Calculations on one Pt adatom on the Cu(100) surface biaxially compressed by 3% with r2SCAN+rVV10 (remark: not checked against measurements) yield a lowest-barrier direction's hop activation energy of 0.906 eV and an adatom–surface atom exchange barrier, Eex of 1.027 eV.